DFT results

a-InGaZnO4 at a low density of 4.75 g/cm³, Ga atom (neighbours O at 1.79, 1.81, 1.84 and 1.84 Å; nearest metal In at 2.97 Å; 2.38 Å from the defect) at interstitial H (charge +1; as a hydroxyl; nearest metals Ga at 2.4 Å, Zn at 2.6 Å, Ga at 3.2 Å, In at 3.2 Å and Ga at 3.4 Å) | LAK ΔSCF on r2SCAN geometries (remark: not checked against measurements; a learned potential made the glass; includes a lasting rearrangement of the glass; without the cell's charged background, about 0.2 eV higher per unit of positive charge) | Ga 2p core-level shift (CLS) from the mean Ga binding energy in the pristine film -0.17 eV